Computed values

With GGA-PBEsol, we obtain for a single adatom of Bi at a step of type A (square microfacet) on Zn(0001) (remark: the same calculation in r2SCAN+rVV10 missed its lab check on metal adatoms) an adsorption energy of the adatom attached to the step from the lower terrace, free-atom reference (negative = bound) of -3.372 eV.
With r²SCAN+rVV10, we obtain for a single adatom of Pd at a step of type A (square microfacet) on Ti(0001) (remark: this method missed its lab check on metal adatoms) an adsorption energy of the adatom attached to the step from the lower terrace, free-atom reference (negative = bound) of -5.709 eV.
With RPBE, we obtain for a single adatom of Zr at a step of type A (square microfacet) on Pt(111) (remark: the same calculation in r2SCAN+rVV10 missed its lab check on metal adatoms; the adatom is metastable, as it's lower once it enters or rearranges the surface) an adsorption energy of the adatom attached to the step from the lower terrace, free-atom reference (negative = bound) of -8.596 eV.
With r²SCAN+rVV10, we obtain for a single adatom of Au at a step of type A (square microfacet) on Mg(0001) (remark: this method missed its lab check on metal adatoms; the adatom is metastable, as it's lower once it enters or rearranges the surface) an adsorption energy of the adatom attached to the step from the lower terrace, free-atom reference (negative = bound) of -4.549 eV.
With r²SCAN+rVV10, we obtain for a single Sn adatom at a B step (with a triangular microfacet) of Pd(111) (remark: this method missed its lab check on metal adatoms; the slab's magnetism may be an artefact) an adsorption energy of the adatom attached to the step from the lower terrace, free-atom reference (negative = bound) of -5.875 eV.
With r²SCAN+rVV10, we obtain for a single adatom of Al at a step of type A (square microfacet) on Re(0001) (remark: this method missed its lab check on metal adatoms) an adsorption energy of the adatom attached to the step from the lower terrace, free-atom reference (negative = bound) of -5.172 eV.
With RPBE, we obtain for a single Ni adatom at a close-packed step of V(110) (remark: the same calculation in r2SCAN+rVV10 missed its lab check on metal adatoms; the adatom is metastable, as it's lower once it enters or rearranges the surface; the program warned about an electronic state) an adsorption energy of the adatom attached to the step from the lower terrace, free-atom reference (negative = bound) of -4.711 eV.
Calculations on a single rhodium adatom at the B-type step edge, with its triangular microfacet, on iridium (111) with GGA-PBEsol (remark: the same calculation in r2SCAN+rVV10 missed its lab check on metal adatoms) yield an adsorption energy of the adatom attached to the step from the lower terrace, free-atom reference (negative = bound) of -6.388 eV.